- Pt (space group Fm-3m), in shear on (110) along [1-10], other stresses relaxed: DFT (r2SCAN) (remark: a lower, probably false magnetic state was set aside; past the first instability in r2SCAN) shortest Pt–Pt bond length at peak stress among bonds present in the unstrained crystal 2.71 Å, length of the longest original Pt–Pt bond at the stress maximum 2.99 Å
- Pt$_{2}$Si (space group I4/mmm), pure shear stress on the (010) plane in the [100] direction: DFT (r2SCAN) shortest Pt–Pt bond length at peak stress among bonds present in the unstrained crystal 2.74 Å, length of the longest original Pt–Pt bond at the stress maximum 2.97 Å, smallest platinum–silicon separation at maximum stress between atoms that were neighbours at zero strain 2.47 Å, max. Pt-Si interatomic distance at max. stress (zero-strain neighbor list) 2.48 Å